Simulation summary

Formula, System, Theory, Remark, Result
amorphous HfO2 with 6.7 OH per 100 Å² of surface, "tetrakis(dimethylamido)hafnium adsorbed on a full inhibitor layer of (dimethylamino)dimethyl(3,3,3-trifluoropropyl)silane (bound by SiMe2(C2H4CF3)(NMe2) + H* → SiC5H10F3* + C2H7N; 1.7 per nm²), less one molecule per cell,, 1.19 nm² surface unit cell", r2SCAN+rVV10, one patch of a glass that a learned potential made, "shortest N–H distance between the molecule and the surface (N in the molecule, H in the surface) 1.73 angstrom; vertical position of the precursor's Hf atom relative to the topmost non-hydrogen atom of the unperturbed layer, positive above -1.6 angstrom; net Bader charge on the adsorbed molecule 0.11 e"
clean (100)-oriented TiN surface, "reaction [C6H5O]* + Ru(tmm)(CO)3 → [C6H5O]Ru(tmm)(CO)2* + CO (Ru(tmm)(CO)3 = tricarbonyl(trimethylenemethane)ruthenium) at a full inhibitor layer of phenol (bound by phenol → C6H5O* + ½ H2; 5.6 per nm²), 1.78 nm² supercell, gas pressure 10 Pa", transition-state theory on optB88-vdW//r2SCAN+rVV10, "not checked against measurements; from a constrained structure, not a true saddle; other bonds change too; with estimated vibrations", "lg(k/s⁻¹) for the reaction starting from the adsorbed state, 250 °C -102.2"
bare Ru(0001), "reaction Ru(EtCp)2 → C14H17Ru* + H* (by C-H scission; Ru(EtCp)2 = bis(ethylcyclopentadienyl)ruthenium) at a full inhibitor layer of benzoic acid (bound by PhCOOH → C7H5O2* + ½ H2; 1.9 per nm²), 1.57 nm² cell", r2SCAN+rVV10, "not checked against measurements; the inhibitors move aside, over an unknown barrier", "TS energy relative to separated reactants 0.73 eV; activation barrier relative to the adsorbed state 1.69 eV; inhibitor-induced shift in transition-state energy (inhibited minus uninhibited surface, each at its best site) 3.02 eV; final-state energy with products adsorbed, relative to reactants at infinite separation 0.55 eV"
clean (110) facet of W, "reaction HfCl4 → HfCl3* + Cl* at a full inhibitor layer of (tert-butyl)(dimethylamino)dimethylsilane (bound by SiMe2(tBu)(NMe2) → SiC8H20N* + ½ H2; 2.0 per nm²), less one molecule per cell,, 1.48 nm² supercell, gas pressure 10 Pa", transition-state theory on r2SCAN+rVV10, "not checked against measurements; the product can fall back, so it assumes a further step that takes 1 s; with estimated vibrations", "log10(r_net / s⁻¹) per site at 150 °C, competing reactions neglected -4.0; log10(r_net / s⁻¹) per site at 250 °C, competing reactions neglected -3.1; log10(r_net / s⁻¹) per site at 350 °C, competing reactions neglected -2.5"
amorphous SiO2 with 4.1 OH per 100 Å² of surface, "reaction [C2H3O2]* + RuCpEt(CO)2 → [C2H3O2]Ru(C5H5)Et(CO)* + CO (RuCpEt(CO)2 = dicarbonyl(cyclopentadienyl)(ethyl)ruthenium) at a full inhibitor layer of acetic acid (bound by AcOH + OH* → C2H3O2* + H2O; 3.4 per nm²), less one molecule per cell,, 1.45 nm² surface unit cell", HSE06-D3(BJ)//r2SCAN+rVV10, not checked against measurements; an unconfirmed saddle; one patch of a glass that a learned potential made; the slab has a lower form, TS energy relative to separated reactants 1.95 eV; activation barrier relative to the adsorbed state 2.69 eV
clean (100) facet of Cu, "reaction Ru(EtCp)2 → Ru(EtCp)* + EtCp* (Ru(EtCp)2 = bis(ethylcyclopentadienyl)ruthenium), 1.01 nm² surface unit cell", optB88-vdW//r2SCAN+rVV10, not checked against measurements, "ΔE_rxn (separated reactants → adsorbed products, surface annealed) -1.34 eV"